## fragmentation of surface-bound Mo(NH₂)F₆ into surface-bound MoF₆ and NH₂ on the (001) face of beta-Mo₂N terminated by molybdenum and nitrogen
RPBE//rev-vdW-DF2 results
remark: the barrier may be too low, as DFT didn't follow the whole path
activation barrier from the adsorbed reactant: 0.30 eV

## Na₂PdH₂ (sodium palladium hydride) [I4/mmm], r2SCAN lattice parameters and atomic positions
PBEsol results
ballistic conductance per area (across the (001) plane): 0.0372 ×10¹⁵ S/m²
ballistic conductance per area (across the (100) plane): 0.172 ×10¹⁵ S/m²
ballistic conductance per area (across the (110) plane): 0.178 ×10¹⁵ S/m²
ballistic conductance per area (across the (101) plane): 0.165 ×10¹⁵ S/m²
ballistic conductance per area (across the (111) plane): 0.174 ×10¹⁵ S/m²

## Ta_Si in δ-Ni₂Si(100) (Ni termination, depth 0.6 Å), shortest axis b, longest axis c
r2SCAN+rVV10 on rescaled rev-vdW-DF2 geometries results
remark: the same calculation in rev-vdW-DF2 missed its lab check on pure metals; the clean slab may be magnetic
substitution energy (Ta taken from solid Ta, Si returned to solid Si): 1.86 eV

## amorphous In-Ga oxide (In:Ga = 2:1), nearest metal to an H on metal at an O vacancy holding one H (charge +1)
r2SCAN results
remark: such values missed their lab check, which had only other elements; a learned potential made the glass; some sites include a lasting rearrangement of the glass
size of the quadrupole coupling C_Q of ¹¹⁵In (mean over 4 sites where that is In): 213 MHz
size of the quadrupole coupling C_Q of ¹¹⁵In (lowest of 4 sites where that is In): 111 MHz
size of the quadrupole coupling C_Q of ¹¹⁵In (highest of 4 sites where that is In): 291 MHz
scatter (1σ) of the size of the quadrupole coupling C_Q of ¹¹⁵In (over 4 sites where that is In): 78 MHz

## dihafnium silicide (Hf₂Si) [I4/mcm], Si-rich by 0.2 at.%
PBEsol + transition-state theory with r2SCAN vibrations results
remark: the same calculation in r2SCAN missed its lab check on diffusion in compounds; a lower path may exist
Arrhenius activation energy at 300 °C of the net-transport (not tracer) diffusivity of Si (along c): 3.21 eV
log10 of the net-transport (not tracer) diffusivity of Si in cm²/s at 100 °C (along c): -45.9
log10 of the net-transport (not tracer) diffusivity of Si in cm²/s at 300 °C (along c): -30.8
log10 of the net-transport (not tracer) diffusivity of Si in cm²/s at 400 °C (along c): -26.6

## bare TiN(100), bis(cyclopentadienyl)dihydridomolybdenum adsorbed on a full inhibitor layer of bis(dimethylamino)dimethylsilane (bound by SiMe2(NMe2)2 → SiC4H12N* + C2H6N*; 1.1 per nm²), 1.78 nm² cell, gas at 10 Pa
transition-state theory on optB88-vdW//r2SCAN+rVV10 results
remark: not checked against measurements; its electronic state is in doubt; with estimated vibrations
log10 of the equilibrium fractional coverage by the intact molecule, ignoring reactions (250 °C): -6.1

## O vacancy at the 180° domain wall on (100) in polar orthorhombic (Pca2₁) ZrO₂, with the tetragonal pattern reversed and the polar layers in register, charge +2, defect at (0.25, 0.75, 0.25) of the non-polar parent's cell, 3-fold O site, one defect per 51 Å² of wall
PBEsol on r2SCAN+rVV10 geometries results
remark: not checked against measurements; uncorrected for its images' field, which can attract the wall
size of its energy difference between the two domains: 0.002 eV

## gaseous Cu(PF3), name: (trifluorophosphine)copper
r2SCAN-D4//ωB97X-D3(BJ) results
remark: not checked against measurements
vertical ionization energy: 6.92 eV
adiabatic ionization energy: 6.74 eV
vertical electron affinity: 0.53 eV
adiabatic electron affinity: 1.40 eV
anion vertical detachment energy: 1.84 eV